Q: What does SevenNet-l3i5 (machine-learned potential) give for Zr2WTiSi4 (Pm) (-1.6% uniaxial strain along [100])?
A: The E_strain is 2.922 meV/atom and the axial stress under uniaxial loading (tensile positive) is -3.684 GPa.